clean Cu(111), reaction Ru(dmpd)2 → Ru(dmpd)* + dmpd* (Ru(dmpd)2 = bis(2,4-dimethylpentadienyl)ruthenium) at a full inhibitor layer of aniline (bound by aniline → C6H6N* + ½ H2; 5.4 per nm²), less one molecule per cell,, surface cell area 1.48 nm² | optB88-vdW//r²SCAN+rVV10 (remark: not checked against measurements; a surface atom is drawn up, over an unknown barrier; from a constrained structure, not a true saddle; the inhibitors move aside, over an unknown barrier) | saddle-point energy relative to the isolated reactants: 2.49 eV | activation energy E_a referenced to the adsorbed state: 3.25 eV | ΔE‡ shift of the TS level by the inhibitor (inhibited − uninhibited, best site on each): 1.73 eV
clean (100) surface of TiN, reaction [C5H7O2]* + RuCpEt(CO)2 → [C5H7O2]Ru(C5H5)Et(CO)* + CO (RuCpEt(CO)2 = dicarbonyl(cyclopentadienyl)(ethyl)ruthenium) at a full inhibitor layer of acetylacetone (enol) (bound by Hacac → C5H7O2* + ½ H2; 3.4 per nm²), less one molecule per cell,, surface cell area 1.78 nm² | r²SCAN+rVV10 (remark: not checked against measurements; from a constrained structure, not a true saddle; other bonds change too) | saddle-point energy relative to the isolated reactants: 2.80 eV
hydroxylated hexagonal La2O3(0001), with 10.0 OH per nm², reaction O-H* + Ru(EtCp)2 → O-Ru(EtCp)* + EtCpH (Ru(EtCp)2 = bis(ethylcyclopentadienyl)ruthenium) at a full inhibitor layer of butanethiol (bound by BuSH + OH* → C4H9S* + H2O; 5.8 per nm²), 1.20 nm² cell | r²SCAN+rVV10 (remark: not checked against measurements; from a constrained structure, not a true saddle; the slab has a lower form; the surface has many forms, and lower ones may exist) | saddle-point energy relative to the isolated reactants: 12.04 eV | ΔE‡ shift of the TS level by the inhibitor (inhibited − uninhibited, best site on each): 10.75 eV
clean W(110), reaction SiH3(NSi2H6) → SiH2(NSi2H6)* + H* at a full inhibitor layer of aniline (bound by aniline → C6H6N* + ½ H2; 2.7 per nm²), surface cell area 1.48 nm² | r²SCAN+rVV10 (remark: not checked against measurements; the inhibitors move aside, over an unknown barrier; the top may be a constrained point on the way into the layer) | saddle-point energy relative to the isolated reactants: -0.35 eV | ΔE‡ shift of the TS level by the inhibitor (inhibited − uninhibited, best site on each): 6.56 eV
clean Ru(0001), reaction [C7H8N]* + Ru(tmm)(CO)3 → [C7H8N]Ru(tmm)(CO)2* + CO (Ru(tmm)(CO)3 = tricarbonyl(trimethylenemethane)ruthenium) at a full inhibitor layer of p-toluidine (bound by toluidine → C7H8N* + ½ H2; 1.9 per nm²), surface cell area 1.57 nm² | rev-vdW-DF2//r²SCAN+rVV10 (remark: not checked against measurements; an unconfirmed saddle) | saddle-point energy relative to the isolated reactants: 1.11 eV | activation energy E_a referenced to the adsorbed state: 1.55 eV
amorphous SiO2 with 4.1 OH per 100 Å² of surface, reaction O-H* + SiHCl3 → O-SiHCl2* + HCl, surface cell area 1.45 nm² | ωB97M-V//r²SCAN+rVV10 (remark: r2SCAN+rVV10 missed its lab check on barriers; a lower path may exist; one patch of a glass that a learned potential made; the reference surface relaxed to a lower form; the slab has a lower form) | saddle-point energy relative to the isolated reactants: 0.24 eV
amorphous Si2N2O functionalized with NH2 at 1.7/nm², OH at 3.4/nm² and NH at 3.4/nm², reaction N-H* + Hf(NMe2)4 → N-Hf(NMe2)3* + HNMe2 (Hf(NMe2)4 = tetrakis(dimethylamido)hafnium) at a full inhibitor layer of (dimethylamino)trimethylsilane (bound by SiMe3(NMe2) + H* → SiC3H9* + C2H7N; 2.5 per nm²), surface cell area 1.18 nm² | rev-vdW-DF2//r²SCAN+rVV10 (remark: not checked against measurements; its edge-sharing tetrahedra may be unusually reactive; one patch of a glass that a learned potential made; the slab has a lower form) | saddle-point energy relative to the isolated reactants: 1.49 eV | activation energy E_a referenced to the adsorbed state: 2.04 eV | ΔE‡ shift of the TS level by the inhibitor (inhibited − uninhibited, best site on each): 2.34 eV | ΔE_rxn (separated reactants → adsorbed products): 1.19 eV | overall energy change of reaction from isolated reactants to isolated products: 1.11 eV
amorphous HfO2 slab terminated by 6.7 F per nm², reaction Ru(tmm)(CO)3 → Ru(tmm)(CO)2* + CO (Ru(tmm)(CO)3 = tricarbonyl(trimethylenemethane)ruthenium) at a full inhibitor layer of butanethiol (bound by BuSH + F* → C4H9S* + HF; 4.2 per nm²), surface cell area 1.19 nm² | rev-vdW-DF2//r²SCAN+rVV10 (remark: not checked against measurements; a higher saddle may lie on the way; a surface atom is drawn up, over an unknown barrier; an unconfirmed saddle; one patch of a glass that a learned potential made; the slab has a lower form) | saddle-point energy relative to the isolated reactants: 2.47 eV | activation energy E_a referenced to the adsorbed state: 3.07 eV | ΔE‡ shift of the TS level by the inhibitor (inhibited − uninhibited, best site on each): 1.57 eV
amorphous Al2O3 with 7.2 OH per nm², reaction O-H* + WOCl4 → O-WOCl3* + HCl at a full inhibitor layer of aniline (bound by aniline + OH* → C6H6N* + H2O; 4.5 per nm²), 1.11 nm² cell | rev-vdW-DF2//r²SCAN+rVV10 (remark: not checked against measurements; from a constrained structure, not a true saddle; its electronic state is in doubt; one patch of a glass that a learned potential made; the slab has a lower form) | saddle-point energy relative to the isolated reactants: 3.83 eV | activation energy E_a referenced to the adsorbed state: 4.30 eV | ΔE‡ shift of the TS level by the inhibitor (inhibited − uninhibited, best site on each): 4.91 eV
clean Mo(110), reaction Mo(CO)6 → Mo(CO)5* + CO* at a full inhibitor layer of (dimethylamino)dimethyl(octyl)silane (bound by SiMe2(nOct)(NMe2) → SiC12H28N* + ½ H2; 2.6 per nm²), surface cell area 1.54 nm² | rev-vdW-DF2//r²SCAN+rVV10 (remark: not checked against measurements; other bonds change too; the inhibitors move aside, over an unknown barrier; the top may be a constrained point on the way into the layer) | saddle-point energy relative to the isolated reactants: 3.00 eV | ΔE‡ shift of the TS level by the inhibitor (inhibited − uninhibited, best site on each): 7.63 eV
bare C54-TiSi2(001), reaction Hf(MeCp)2Me(OMe) → Hf(MeCp)2Me* + OMe* (Hf(MeCp)2Me(OMe) = methoxo(methyl)bis(methylcyclopentadienyl)hafnium), 1.57 nm² cell | rev-vdW-DF2//r²SCAN+rVV10 (remark: r2SCAN+rVV10 missed its lab check on barriers; the saddle may be that of another motion; the slab has a lower form) | saddle-point energy relative to the isolated reactants: -1.48 eV | greatest barrier out of a local minimum on the reaction path: 0.73 eV
amorphous MoO3 with 4.1 × 10¹⁴ OH/cm² (model of Mo native oxide), reaction O-[C4H12NSi]* + Hf(NMe2)4 → O-Hf(NMe2)3* + [C4H12NSi]NMe2 (Hf(NMe2)4 = tetrakis(dimethylamido)hafnium) at a full inhibitor layer of bis(dimethylamino)dimethylsilane (bound by SiMe2(NMe2)2 + H* → SiC4H12N* + C2H7N; 2.0 per nm²), less one molecule per cell,, surface cell area 1.46 nm² | r²SCAN+rVV10 (remark: not checked against measurements; a structure isn't fully relaxed; from a constrained structure, not a true saddle; its electronic state is in doubt; may be too low, as electrons probably enter the slab's coarsely sampled conduction band; one patch of a glass that a learned potential made) | saddle-point energy relative to the isolated reactants: -0.09 eV | activation energy E_a referenced to the adsorbed state: 2.02 eV
hydroxylated rutile SnO2(110), with 4.7 terminal OH and 4.7 bridging OH per nm², reaction Ru(tmm)(CO)3 → Ru(tmm)(CO)2* + CO (Ru(tmm)(CO)3 = tricarbonyl(trimethylenemethane)ruthenium) at a full inhibitor layer of (dimethylamino)trimethylsilane (bound by SiMe3(NMe2) + H* → SiC3H9* + C2H7N; 2.3 per nm²), less one molecule per cell,, 1.29 nm² cell | rev-vdW-DF2//r²SCAN+rVV10 (remark: not checked against measurements; an unconfirmed saddle; sensitive to the slab's thickness) | saddle-point energy relative to the isolated reactants: 1.16 eV | activation energy E_a referenced to the adsorbed state: 1.75 eV | ΔE‡ shift of the TS level by the inhibitor (inhibited − uninhibited, best site on each): -0.02 eV
clean Co(0001), reaction CoCp(CO)2 → Co(CO)2* + C5H5* (CoCp(CO)2 = dicarbonyl(cyclopentadienyl)cobalt) at a full inhibitor layer of (dimethylamino)trimethylsilane (bound by SiMe3(NMe2) → SiC5H14N* + ½ H2; 2.0 per nm²), less one molecule per cell,, surface cell area 1.47 nm² | optB88-vdW//r²SCAN+rVV10 (remark: not checked against measurements; from a constrained structure, not a true saddle; other bonds change too) | saddle-point energy relative to the isolated reactants: -1.55 eV | activation energy E_a referenced to the adsorbed state: 1.17 eV | ΔE‡ shift of the TS level by the inhibitor (inhibited − uninhibited, best site on each): 0.53 eV
native oxide of tungsten, modeled as amorphous WO3 with 4.1 OH per nm², reaction O-H* + HfCl4 → O-HfCl3* + HCl at a full inhibitor layer of 3-hexyne (bound by hexyne + H* → C6H11*; 2.7 per nm²), surface cell area 1.46 nm² | r²SCAN+rVV10 (remark: not checked against measurements; from a constrained structure, not a true saddle; one patch of a glass that a learned potential made; the products lie above the transition state) | saddle-point energy relative to the isolated reactants: 0.51 eV | ΔE‡ shift of the TS level by the inhibitor (inhibited − uninhibited, best site on each): 1.33 eV
bare tetragonal W2N(001), of the β-Mo2N type, reaction Ru(EtCp)2 → C14H17Ru* + H* (by C-H scission, on the surface's metal atoms; Ru(EtCp)2 = bis(ethylcyclopentadienyl)ruthenium), 1.46 nm² cell | optB88-vdW//r²SCAN+rVV10 (remark: r2SCAN+rVV10 missed its lab check on barriers; crowded by its periodic images; its electronic state is in doubt; the slab has a lower form) | saddle-point energy relative to the isolated reactants: -3.41 eV
model of the native oxide film on cobalt, wurtzite CoO(0001) with bridging OH at a surface density of 5.7 nm⁻², reaction Ru(EtCp)2 → C14H17Ru* + H* (by C-H scission, and then H2O leaves to the gas; Ru(EtCp)2 = bis(ethylcyclopentadienyl)ruthenium) at a full inhibitor layer of 3-hexyne (bound by hexyne + H* → C6H11*; 2.8 per nm²), less one molecule per cell,, surface cell area 1.40 nm² | HSE06-D3(BJ)//r²SCAN+rVV10 (remark: not checked against measurements) | saddle-point energy relative to the isolated reactants: 0.56 eV | activation energy E_a referenced to the adsorbed state: 1.48 eV | ΔE‡ shift of the TS level by the inhibitor (inhibited − uninhibited, best site on each): 0.41 eV | ΔE_rxn (separated reactants → adsorbed products): 0.32 eV | overall energy change of reaction from isolated reactants to isolated products: 1.25 eV
amorphous Si3N4 with 4.3 NH2 and 4.3 NH per nm², reaction N-H* + Ru(EtCp)2 → N-Ru(EtCp)* + EtCpH (Ru(EtCp)2 = bis(ethylcyclopentadienyl)ruthenium) at a full inhibitor layer of (3-aminopropyl)triethoxysilane (bound by APTES → SiC9H22NO3* + H*; 1.7 per nm²), less one molecule per cell,, 1.16 nm² cell | r²SCAN+rVV10 (remark: not checked against measurements; an unconfirmed saddle; its edge-sharing tetrahedra may be unusually reactive; one patch of a glass that a learned potential made; the slab has a lower form) | saddle-point energy relative to the isolated reactants: 1.41 eV | activation energy E_a referenced to the adsorbed state: 2.61 eV | ΔE‡ shift of the TS level by the inhibitor (inhibited − uninhibited, best site on each): -0.21 eV
amorphous-like RuO2 layer on Ru(0001) with 3.8 surface OH per nm² (modelling Ru's native oxide), reaction [C4H11O3P]* + Ru(tmm)(CO)3 → [C4H11O3P]Ru(tmm)(CO)2* + CO (Ru(tmm)(CO)3 = tricarbonyl(trimethylenemethane)ruthenium) at a full inhibitor layer of butylphosphonic acid (bound by BuPO3H2 + OH* → PC4H10O3* + H2O; 3.8 per nm²), surface cell area 1.57 nm² | rev-vdW-DF2//r²SCAN+rVV10 (remark: not checked against measurements; its electronic state is in doubt; one patch of a glass that a learned potential made) | saddle-point energy relative to the isolated reactants: 1.44 eV | activation energy E_a referenced to the adsorbed state: 2.02 eV | ΔE_rxn (separated reactants → adsorbed products): 0.82 eV | overall energy change of reaction from isolated reactants to isolated products: 1.16 eV